We ran RPBE//PBE0-D3(BJ) on the gas-phase reaction CH2CCHNCH2 → CH2NCHCCH + H (remark: not checked against measurements) and found that its molar enthalpy of reaction at 298 K is 332.7 kJ mol⁻¹.
We ran ωB97M-V//ωB97X-D3(BJ) on Ti(CH3)Cl3 + BCl3 → TiCl4 + BCl2CH3 (gas-phase ligand exchange) (remark: not checked against measurements) and found that its enthalpy change from reactants to products at 298 K is -88.2 kJ mol⁻¹, its ΔGr at 1 bar and 100 °C is -86.6 kJ mol⁻¹, its ΔGr at 1 bar and 200 °C is -85.6 kJ mol⁻¹, its ΔGr at 1 bar and 300 °C is -84.4 kJ mol⁻¹ and its ΔGr at 1 bar and 400 °C is -83.1 kJ mol⁻¹.
We ran r2SCAN-D4//ωB97X-D3(BJ) on the gas-phase oxidative-addition pathway from CoCl2 + HI to CoHCl2I (remark: the same calculation in ωB97M-V missed its lab check on transition metals' reaction enthalpies; spin-contaminated; a species has a lower, rearranged form) and found that its enthalpy change from reactants to products at 298 K is 84.5 kJ mol⁻¹.
When the gas-phase ligand exchange MoO2(CH3)Cl + Al(CH3)3 → MoO2(CH3)2 + Al(CH3)2Cl is calculated with CCSD(T)//ωB97X-D3(BJ) (remark: not checked against measurements), the enthalpy change from reactants to products at 298 K is -29.6 kJ mol⁻¹.
We ran CCSD(T)//ωB97X-D3(BJ) on IrCl3 + SiH2Cl2 → IrHCl2 + SiHCl3 (gas-phase ligand exchange) (remark: not checked against measurements; a large T1 diagnostic; strong spin-orbit coupling is left out) and found that its enthalpy change from reactants to products at 298 K is -115.2 kJ mol⁻¹.
We ran CCSD(T)//ωB97X-D3(BJ) on the vapor-phase conversion of Ga(C2H5)3 to Ga(N(CH3)2)(C2H5)2 by ligand exchange with SiH3N(CH3)2 (byproduct SiH3CH2CH3) (remark: not checked against measurements) and found that its enthalpy change from reactants to products at 298 K is -21.6 kJ mol⁻¹.
When the gas-phase abstraction CrO2Cl2 + SiH3 → CrO2Cl + SiH3Cl is calculated with ωB97M-V//ωB97X-D3(BJ) (remark: this method missed its lab check on transition metals' reaction enthalpies), the enthalpy change from reactants to products at 298 K is -200.3 kJ mol⁻¹, the ΔGr at 1 bar and 100 °C is -208.9 kJ mol⁻¹, the ΔGr at 1 bar and 200 °C is -210.7 kJ mol⁻¹, the ΔGr at 1 bar and 300 °C is -212.2 kJ mol⁻¹ and the ΔGr at 1 bar and 400 °C is -213.7 kJ mol⁻¹.
When WH2F4 + BH3 → WH3F3 + BH2F (gas-phase ligand exchange) is calculated with PW6B95-D3(BJ)//ωB97X-D3(BJ) (remark: not checked against measurements), the enthalpy change from reactants to products at 298 K is -65.0 kJ mol⁻¹.
When the gas-phase ligand exchange Mo(C2H5)Cl3 + Zn(C2H5)2 → Mo(C2H5)2Cl2 + Zn(C2H5)Cl is calculated with r2SCAN-D4//ωB97X-D3(BJ) (remark: not checked against measurements), the enthalpy change from reactants to products at 298 K is -38.2 kJ mol⁻¹.
We ran PBE0-D3(BJ)//ωB97X-D3(BJ) on the gas-phase protolysis Co(CH2CHCH2)(CO)3 + (CH3)2NNH2 → Co(CH3N(CH3)NH)(CO)3 + CH3CHCH2 (remark: the same calculation in ωB97M-V missed its lab check on transition metals' reaction enthalpies) and found that its enthalpy change from reactants to products at 298 K is 24.0 kJ mol⁻¹.
We ran PW6B95-D3(BJ)//ωB97X-D3(BJ) on the gas-phase ligand exchange Hf(N(CH3)2)3Cp + AlH3 → HfH(N(CH3)2)3 + AlH2Cp (remark: not checked against measurements) and found that its enthalpy change from reactants to products at 298 K is 83.0 kJ mol⁻¹.
We ran PBE0-D3(BJ)//ωB97X-D3(BJ) on the gas-phase oxygen transfer NbCp(CO)3 + N2O → NbOCp(CO)3 + N2 (remark: the same calculation in ωB97M-V missed its lab check on transition metals' reaction enthalpies) and found that its enthalpy change from reactants to products at 298 K is -305.4 kJ mol⁻¹.
We ran PW6B95-D3(BJ)//ωB97X-D3(BJ) on SnCl2 + SiH2Cl2 → SnHCl + SiHCl3 (gas-phase ligand exchange) (remark: not checked against measurements) and found that its enthalpy change from reactants to products at 298 K is 58.8 kJ mol⁻¹.
When the gas-phase abstraction Pt(CH3)2(CO)2 + CH3 → Pt(CH2)(CH3)(CO)2 + CH4 is calculated with ωB97M-V//ωB97X-D3(BJ) (remark: this method missed its lab check on transition metals' reaction enthalpies), the enthalpy change from reactants to products at 298 K is -30.0 kJ mol⁻¹, the ΔGr at 1 bar and 100 °C is -26.5 kJ mol⁻¹, the ΔGr at 1 bar and 200 °C is -25.7 kJ mol⁻¹, the ΔGr at 1 bar and 300 °C is -24.9 kJ mol⁻¹ and the ΔGr at 1 bar and 400 °C is -24.0 kJ mol⁻¹.
We ran CCSD(T)//ωB97X-D3(BJ) on the gas-phase protolysis In(CH3)3 + H2O2 → In(CH3)2(OOH) + CH4 and found that its enthalpy change from reactants to products at 298 K is -83.1 kJ mol⁻¹.
When the gas-phase reaction SnCl2 + CH3C(O)OH → Sn(CH3C(O)O)Cl + HCl is calculated with PBE0-D3(BJ)//ωB97X-D3(BJ), the enthalpy change from reactants to products at 298 K is 0.3 kJ mol⁻¹.